Calculated properties

InAl2Sb2As [P3m1, No. 156] | revPBE+D3(BJ) | directionally averaged hole effective mass (harmonic mean): 0.129 m0